Simulation summary

compound, symmetry, case, method, work function [eV]
V2H (vanadium hydride), "P4_2/mnm, #136", (1 1 1) facet, DFT-r2SCAN, 4.48
Sr2AlRhO6 (strontium aluminum rhodium oxide), "P6_3/mmc, #194", (10-10) facet, DFT-r2SCAN, 5.82
(1 1 0) α-Zr5Si4 surface, -, -, DFT-r2SCAN, 3.35
Ir2Si3 (iridium silicide), "P6_3/mmc, #194", (10-10) facet, DFT-r2SCAN, 4.92
(0 1 0) intermetallic Ta2WRe surface, "Cmmm, #65", -, DFT-r2SCAN, 4.89
(11-20) intermetallic TiTaRe2 surface, "R-3m, #166", -, DFT-PBEsol, 4.77
(0001) intermetallic Hf3MoAl2 surface, "P-3m1, #164", -, DFT-r2SCAN, 3.69
(1 1 3) ordered ScGa0.5Al2.5 surface, "P4/mmm, #123", -, r2SCAN+rVV10, 4.13
Lu3GaN (lutetium gallium nitride), "Pm-3m, #221", (3 1 0) facet, DFT-r2SCAN, 3.25
(0 0 1) intermetallic YMg4Zr4 surface, "I4/mmm, #139", -, DFT-r2SCAN, 3.17
V2WC3 (vanadium tungsten carbide), "P6_3/mmc, #194", (10-12) facet, DFT-r2SCAN, 4.20
PbMo3Te3 (lead molybdenum telluride), "Imma, #74", (1 0 0) facet, r2SCAN+rVV10, 4.62
SnTe2 (tin telluride), "P-3m1, #164", (01-11) facet, r2SCAN+rVV10, 5.33
Ca3Ti4N7 (calcium titanium nitride), "C2/m, #12", (3 1 1) facet, DFT-r2SCAN, 2.16
Pt5HgZn4, P4/m, (100) surface, DFT-r2SCAN, 4.54
LaPt2Si2 (lanthanum platinum silicide), "I4/mmm, #139", (1 0 2) facet, DFT-r2SCAN, 4.08